Simulation summary

Compound  Case  Theory  Remark  Result
amorphous SiO2 functionalized with Si-CH3 at 4.1 groups per nm²  etch step (*O)2Si(CH3)2 + HF(g) + NH3(g) → (*O)2SiF(CH3) + CH4(g) + NH3(g) (HF replacing CH3, with NH3 as the proton's relay), Si site with initial bond lengths Si-O 1.64, 1.65 Å and Si-C 1.84, 1.85 Å, breaking the 1.84 Å bond, 1.45 nm² cell  rev-vdW-DF2//r2SCAN+rVV10  not checked against measurements; one patch of a glass that a learned potential made; one site of one small amorphous model  simultaneous adsorption energy of both reactant molecules (below zero when bound) -1.20 eV
β-Si3N4(0001) with NH2 at 6.0 × 10¹⁴ cm⁻² and NH at 6.0 × 10¹⁴ cm⁻²  reaction N-Zr(NEtMe)3* + NH3 + NH3 → N-Zr(NH2)(NEtMe)2* + HNEtMe + NH3 (co-reactant's ligand exchange; following N-H* + Zr(NEtMe)4 → N-Zr(NEtMe)3* + HNEtMe; the grafted Zr is bonded to one NH and one NH2 of the surface), lateral cell size 1.50 nm²  rev-vdW-DF2//r2SCAN+rVV10  not checked against measurements; includes a rearrangement of the surface  Eco-ads (both molecules, before reaction), negative if bound -0.93 eV